Simulation summary

Task: estimate the rev-vdW-DF2 result for Zn₂Sc₂S₂Se₃ (P3̄m1) (remark: without LO-TO splitting).
Answer: highest phonon wavenumber at q = 0 (without LO–TO splitting) 439 cm⁻¹

Task: estimate the r²SCAN result for Sr2WO4 (I4/mmm) (+3% biaxial strain in the (100) plane).
Answer: cell parameter a 3.926 Å, c lattice constant 13.33 Å, D_calc 6.848 g cm⁻³, mean nearest-neighbour (NN) spacing 2.176 Å, minimum distance from W to its nearest neighbors 1.963 Å and maximum distance from W to its first-shell neighbors 2.147 Å